Simulation summary

With a mean-field microkinetic model on r²SCAN+rVV10//rev-vdW-DF2 (worse than guessing on published processes), we obtain for thermal ALD of TiSi2 on Si-terminated C54-TiSi2(111) from TiCl4, then Si2Cl6, then H2 (doses: 10 Pa for 2 s then 100 Pa for 10 s then 100 Pa for 10 s, with 5 s purges) (remark: this model missed its lab check; saturation is unsure, as dense layers rebuild the surface; etching; that may be false, as this functional puts deposition too far uphill) a net Si gain per ALD cycle at a substrate temperature of 400 °C of -0.95 atoms/nm² and a net Ti gain per ALD cycle at a substrate temperature of 400 °C of -0.47 atoms/nm².